Compound	Case	Theory	Remark	Result
Si4O5N2 on (001)-oriented Si	Si dangling bond (backed by three Si, a centre of the Pb family) with added NH2 near the interface, 0.9 Å deep in Si, measured from interface 1	HSE06 hybrid DFT	one site in one model; the site was built around H, so may be tight; a lower structure may be missing; not checked against measurements	binding energy of NH2 at the defect relative to a free NH2 radical (positive if bound), same charge 0 before and after 2.42 eV; NH2 binding energy (positive = bound), free-radical reference, Fermi level at the top of the Si valence band 2.42 eV; energy to remove the bound NH2 as a free radical, with EF at mid-gap of Si 2.42 eV; E_bind (gas-phase NH2 radical reference, >0 = bound), EF = E_CBM of Si 2.38 eV
Ge_2O≡Ge• dangling bond with added NH2, near the Al2O3/Ge(001) interface	0.8 Å into the germanium from its upper (001) interface with Al2O3 (interface 1)	HSE06 hybrid DFT	one site in one model; the site was built around H, so may be tight; a lower structure may be missing; the passivant also bonds to other atoms; not checked against measurements	binding energy of NH2 at the defect relative to a free NH2 radical (positive if bound), same charge 0 before and after 3.46 eV; NH2 binding energy (positive = bound), free-radical reference, Fermi level at the top of the Ge valence band 3.46 eV; energy to remove the bound NH2 as a free radical, with EF at mid-gap of Ge 3.23 eV; E_bind (gas-phase NH2 radical reference, >0 = bound), EF = E_CBM of Ge 2.89 eV